tetragonal GeO2 (100) deposited on cubic BaZrO3 (100) by r2SCAN+rVV10 with HSE06 band edges => valence-band edge of GeO2 above that of BaZrO3 -0.147 eV, conduction-band edge of GeO2 above that of BaZrO3 -1.08 eV
rhombohedral LaSb5O12 (10-14) covered by cubic Nb3Pt (110) by r2SCAN+rVV10 => shortest film–substrate distance 1.89 Å
tetragonal Sn (110) covered by hexagonal Nb3Te4 (10-10) by r2SCAN+rVV10 => work of separation 1.10 J m⁻², shortest film–substrate distance 2.83 Å, contact potential difference -0.838 eV
tetragonal CaMoO4 (112) covered by triclinic Ca2V2O7 (101) by r2SCAN+rVV10 => work of separation 0.734 J m⁻², shortest film–substrate distance 2.34 Å, interface dipole potential -0.948 eV